Computed values

* O6 Sr2 Ti1 Zr1 (space group I4/m, #87): GGA-PBE (remark: doubtful: it includes the strain energy of another functional's geometry) energy of mixing from SrTiO3 and SrZrO3 in the I4/mcm structure 7.956 meV/atom